## calcium ferrite-type Sc2SrO4, at 300 K
r²SCAN results
a-axis phonon thermal conductivity κ_ph: 5.4 W m⁻¹ K⁻¹
lattice contribution to the b-axis thermal conductivity: 11 W m⁻¹ K⁻¹
LTC along the c-axis: 4.9 W m⁻¹ K⁻¹

## SnZrSr2O6 (space group P2_1/c, #14), at 300 K
r²SCAN results
lattice contribution to the thermal conductivity: 4.4 W m⁻¹ K⁻¹
isotopically pure κ_ph: 4.4 W m⁻¹ K⁻¹
lattice thermal conductivity at a grain size of 100 nm: 3.1 W m⁻¹ K⁻¹
lattice contribution to the thermal diffusivity: 1.8 mm²/s
volumetric heat capacity at constant volume: 2.48 MJ/(m³ K)
heat-capacity-weighted anharmonic linewidth (% of frequency): 2.5

## CrY2O6 (space group C2/c, #15), at 300 K
r²SCAN results
lattice contribution to the thermal conductivity: 1.8 W m⁻¹ K⁻¹
isotopically pure κ_ph: 1.8 W m⁻¹ K⁻¹
lattice thermal conductivity at a grain size of 100 nm: 1.7 W m⁻¹ K⁻¹
lattice contribution to the thermal diffusivity: 0.70 mm²/s
volumetric heat capacity at constant volume: 2.57 MJ/(m³ K)
heat-capacity-weighted anharmonic linewidth (% of frequency): 5.2

## Sn2Zn2SbP3 (space group C2, #5), at 300 K
r2SCAN+rVV10 results
lattice contribution to the thermal conductivity: 18 W m⁻¹ K⁻¹
isotopically pure κ_ph: 20 W m⁻¹ K⁻¹
lattice thermal conductivity at a grain size of 100 nm: 6.4 W m⁻¹ K⁻¹
lattice contribution to the thermal diffusivity: 12 mm²/s
volumetric heat capacity at constant volume: 1.56 MJ/(m³ K)
heat-capacity-weighted anharmonic linewidth (% of frequency): 0.52

## Ti2PbO5 (space group Pmmn, #59), at 300 K
r²SCAN results
lattice contribution to the thermal conductivity: 2.8 W m⁻¹ K⁻¹
isotopically pure κ_ph: 2.8 W m⁻¹ K⁻¹
lattice thermal conductivity at a grain size of 100 nm: 2.5 W m⁻¹ K⁻¹
lattice contribution to the thermal diffusivity: 1.2 mm²/s
volumetric heat capacity at constant volume: 2.32 MJ/(m³ K)
heat-capacity-weighted anharmonic linewidth (% of frequency): 3.9

## InIrSe3 (space group C2/m), at 300 K
r²SCAN results
lattice contribution to the thermal conductivity: 8.2 W m⁻¹ K⁻¹
isotopically pure κ_ph: 8.3 W m⁻¹ K⁻¹
lattice thermal conductivity at a grain size of 100 nm: 3.7 W m⁻¹ K⁻¹
lattice contribution to the thermal diffusivity: 4.8 mm²/s
volumetric heat capacity at constant volume: 1.69 MJ/(m³ K)
heat-capacity-weighted anharmonic linewidth (% of frequency): 1.0

## MgBa2Si2O7 (space group C2/c, #15), at 300 K
r²SCAN results
lattice contribution to the thermal conductivity: 3.6 W m⁻¹ K⁻¹
isotopically pure κ_ph: 3.6 W m⁻¹ K⁻¹
lattice thermal conductivity at a grain size of 100 nm: 2.6 W m⁻¹ K⁻¹
lattice contribution to the thermal diffusivity: 1.8 mm²/s
volumetric heat capacity at constant volume: 1.97 MJ/(m³ K)
heat-capacity-weighted anharmonic linewidth (% of frequency): 2.3

## Zn2SrO3 (space group Immm, #71), at 300 K
r²SCAN results
lattice contribution to the thermal conductivity: 4.6 W m⁻¹ K⁻¹
isotopically pure κ_ph: 4.6 W m⁻¹ K⁻¹
lattice thermal conductivity at a grain size of 100 nm: 3.5 W m⁻¹ K⁻¹
lattice contribution to the thermal diffusivity: 1.6 mm²/s
volumetric heat capacity at constant volume: 2.87 MJ/(m³ K)
heat-capacity-weighted anharmonic linewidth (% of frequency): 5.0